Computed values

rhombohedral CrN5V4 in R-3m, no. 166, at 8 GPa | PBEsol | net moment 0.15 μB/atom
triclinic BiLiO12V4 in P-1, no. 2, at 5 GPa | LDA+U | hole mass (harmonic mean over directions) 0.785 m_e